Simulation summary

a shorted capacitor of polar (Pca21) Hf0.5Zr0.5O2 (111) between Ru(0001) electrodes, 6 cation planes thick, ordered alloy, hcp Ru strained to fit the film, abrupt single-domain model, polarization counted from cubic fluorite, with 1 O added for each outermost cation at its top interface, polarized away from the top interface / HSE06 band edges on the r2SCAN+rVV10 line-up (remark: this method missed its lab check) / electron barrier height for polarization directed away from the interface 3.08 eV / n-type SBH (polarization into the interface) 2.48 eV / depth of the valence-band maximum below the electrode Fermi level (P away from the interface) 2.61 eV / hole barrier height for polarization directed toward the interface 3.21 eV
MFM capacitor at V = 0 (film: Pca21 Hf0.5Zr0.5O2 (001), both electrodes: W (110)), monodomain layer 8 cation planes thick, ordered cation sublattice, -2% strain along both in-plane axes, abrupt junctions, bcc W strained to be commensurate with the layer, P taken as the difference from cubic fluorite / HSE06 band edges on the r2SCAN+rVV10 line-up (remark: this method missed its lab check) / electron barrier height for polarization directed away from the interface 2.10 eV / n-type SBH (polarization into the interface) 2.33 eV / depth of the valence-band maximum below the electrode Fermi level (P away from the interface) 3.67 eV / hole barrier height for polarization directed toward the interface 3.44 eV
hexagonal wurtzite Al0.67Sc0.33N(0001) slab between the Ti-terminated (111) surfaces of two TiN electrodes shorted together, 12 cation layers thick, ordered alloy with minority cations in zigzag chains, rock-salt TiN strained to match the film, abrupt interfaces, single domain / HSE06 band edges on the r2SCAN+rVV10 line-up (remark: this method missed its lab check; the electrode is strained by up to 5.6%) / electron barrier height for polarization directed away from the interface 1.02 eV / n-type SBH (polarization into the interface) 2.09 eV / depth of the valence-band maximum below the electrode Fermi level (P away from the interface) 3.26 eV / hole barrier height for polarization directed toward the interface 2.19 eV
a shorted capacitor of wurtzite AlN (0001) between Rh(001) electrodes, 8 cation planes thick, fcc Rh strained to fit the film, abrupt single-domain model / LDA on r2SCAN+rVV10 geometries (remark: the same calculation in HSE06 missed its lab check) / electron barrier height for polarization directed away from the interface 2.90 eV / n-type SBH (polarization into the interface) 2.81 eV / depth of the valence-band maximum below the electrode Fermi level (P away from the interface) 1.43 eV / hole barrier height for polarization directed toward the interface 1.51 eV
(0001)-oriented wurtzite-type Al0.67Sc0.33N between Ru(0001) electrodes at zero bias, 6-cation-layer film, minority cations ordered in zigzag chains, hcp-Ru electrodes strained to the film lattice, monodomain model with sharp interfaces / r2SCAN+rVV10 (remark: the same calculation in HSE06 missed its lab check; the film is so thin that its interfaces distort its middle) / electron barrier height for polarization directed away from the interface 1.28 eV / n-type SBH (polarization into the interface) 1.78 eV / depth of the valence-band maximum below the electrode Fermi level (P away from the interface) 1.96 eV / hole barrier height for polarization directed toward the interface 1.46 eV
P4mm BaTiO3(001) ferroelectric capacitor with SrO-terminated SrRuO3(001) top and bottom electrodes in short circuit, 17 cation planes thick, ending in TiO2, cubic perovskite SrRuO3 strained to fit the film, abrupt single-domain model, with Al in place of all the outermost cations at its top interface, polarized toward the top interface, reached by spontaneous reversal from the opposite polarity / r2SCAN+rVV10 (remark: the same calculation in HSE06 missed its lab check; sensitive to spin) / electron barrier height for polarization directed away from the interface 1.35 eV / n-type SBH (polarization into the interface) 1.35 eV / depth of the valence-band maximum below the electrode Fermi level (P away from the interface) 0.88 eV / hole barrier height for polarization directed toward the interface 0.87 eV
short-circuited metal-insulator-metal stack (metal: Pt(111), insulator: wurtzite Al0.67Sc0.33N(0001)), 8 cation planes thick, ordered alloy with zigzag chains of the rarer cation, at -2% biaxial strain, fcc Pt strained to fit the film, abrupt single-domain model / TASK on r2SCAN+rVV10 geometries (remark: the same calculation in HSE06 missed its lab check) / electron barrier height for polarization directed away from the interface 2.60 eV / n-type SBH (polarization into the interface) 3.02 eV / depth of the valence-band maximum below the electrode Fermi level (P away from the interface) 1.68 eV / hole barrier height for polarization directed toward the interface 1.26 eV
a shorted capacitor of tetragonal (P4mm) PbTiO3 (001) between Pt(001) electrodes, 16 cation planes thick, ending in TiO2 below and PbO above, fcc Pt strained to fit the film, abrupt single-domain model, polarized toward the top interface / HSE06 band edges on the r2SCAN+rVV10 line-up (remark: this method missed its lab check) / electron barrier height for polarization directed away from the interface 1.47 eV / n-type SBH (polarization into the interface) 1.41 eV / depth of the valence-band maximum below the electrode Fermi level (P away from the interface) 1.48 eV / hole barrier height for polarization directed toward the interface 1.53 eV
P4mm KNbO3(001) ferroelectric capacitor with SrO-terminated SrIrO3(001) top and bottom electrodes in short circuit, NbO2-terminated film of 17 cation planes, cubic perovskite SrIrO3 electrodes coherently strained to the film, sharp interfaces, monodomain / LDA on r2SCAN+rVV10 geometries (remark: the same calculation in HSE06 missed its lab check; sensitive to the k-mesh; carriers spilled into the film in r2SCAN+rVV10, so barriers and fields reflect a pinned band edge, not the interface) / electron barrier height for polarization directed away from the interface -0.04 eV / n-type SBH (polarization into the interface) -0.50 eV / depth of the valence-band maximum below the electrode Fermi level (P away from the interface) 1.56 eV / hole barrier height for polarization directed toward the interface 2.01 eV
short-circuited metal-insulator-metal stack (metal: Al(111), insulator: wurtzite Al0.67Sc0.33N(0001)), thickness 6 cation planes, cation-ordered alloy (zigzag chains of the less abundant cation), fcc-Al strained in plane to the ferroelectric, atomically sharp interfaces, monodomain / TASK on r2SCAN+rVV10 geometries (remark: the same calculation in HSE06 missed its lab check; the film is so thin that its interfaces distort its middle; an electrode reconstructed) / electron barrier height for polarization directed away from the interface 1.24 eV / n-type SBH (polarization into the interface) 1.48 eV / depth of the valence-band maximum below the electrode Fermi level (P away from the interface) 2.67 eV / hole barrier height for polarization directed toward the interface 2.43 eV